Computed values

FeInI4Br (P1, No. 1) by r²SCAN+U+rVV10 → mass per unit volume 4.48 g/cc, energy above the convex hull of competing phases 98 meV per atom
Mn4NiRh2Pd (I4/mmm, No. 139) by r²SCAN → enthalpy of formation -0.41 eV per atom
MnFeO2(OH)2 (Fdd2, No. 43) by r²SCAN+U → enthalpy of formation -1.56 eV per atom
titanium digermanide (TiGe2) (Cmcm, No. 63) by GGA-PBE → bulk elastic modulus 106 GPa
Cs2AgGaBr6 (R-3m, No. 166) by r²SCAN+rVV10 → enthalpy of formation -1.31 eV per atom
NaGa2AlF6 (Fm-3m, No. 225) by r²SCAN → mass per unit volume 3.79 g/cc, energy above the convex hull of competing phases 177 meV per atom, energy of cohesion 4.33 eV per atom
PuO2(OH)2 (Pc, No. 7) by r²SCAN+rVV10 → mass per unit volume 6.15 g/cc, energy above the convex hull of competing phases 63 meV per atom, energy of cohesion 4.78 eV per atom
Sr2Cr3As2O2 (I4/mmm, No. 139) by r²SCAN+rVV10 → enthalpy of formation -1.59 eV per atom
RbK2AuSi4 (Pmmn, No. 59) by r²SCAN+rVV10 → wavenumber of the lowest optical phonon at the Γ point 30 cm^-1, highest optical phonon frequency for q → 0 including the nonanalytic term 470 cm^-1
RaCa5Bi4 (P-3m1) by r²SCAN+rVV10 → net magnetic moment μ 0.00 μB/atom
LaAuO2F2 (C2/c, No. 15) by r²SCAN → net magnetic moment μ 0.00 μB/atom
lithium metaborate (LiBO2) (Cmc21, No. 36) by r²SCAN → net magnetic moment μ 0.00 μB/atom
lacunar spinel GaV4S8 (F-43m, No. 216) by GGA-PBE → net magnetic moment μ 0.38 μB/atom; vs expt.: saturation moment per atom = 0.062 μB
M-ytterbium tantalate by r²SCAN → calculated bandgap 0.87 eV
Ti3W15In2 (P4/mmm, No. 123) by r²SCAN → calculated bandgap 0.00 eV
KNiFeF6 (F-43m, No. 216) by r²SCAN+U → net magnetic moment μ 0.33 μB/atom
RbMnFeSe3 (Ama2, No. 40) by r²SCAN+rVV10 → enthalpy of formation -0.88 eV per atom
B20 CoSi (P213) by r²SCAN+rVV10 → mass per unit volume 6.90 g/cc, energy of cohesion 5.41 eV per atom, DOS at EF 0.141 per eV per atom; vs expt.: density = 6.6 g/cm³ (cubic)
Mn2ThO6 (P-31m) by r²SCAN+U → net magnetic moment μ 0.00 μB/atom
PbThO3 (P4/nmm, No. 129) by HSE → enthalpy of formation -2.82 eV per atom
LiSr2FeN2 (P42/mnm), compare: mixture by GGA-PBE → volume per atom (PBE) 18.32 Å³/atom, PBE formation energy -0.487 eV per atom, maximum atomic magnetic moment (PBE) 2.25 μB
BaHf(PO4)2 (P-3m1) by HSE → calculated direct band gap 6.38 eV
D03 vanadium-gallium, element: N by r²SCAN → avg. E_bind of interstitial N 1.87 eV per atom, volumetric strain ΔV/V0 due to filling with N 10.1 %, decomposition energy after filling with nitrogen (negative if stable) 181 meV per atom, abs(ΔV) per N atom added 5.6 Å3, average binding energy per inserted N atom 1.87 eV
RbZn4Bi3 (R-3m) by GGA-PBE → atomic volume 30.8 Å³/atom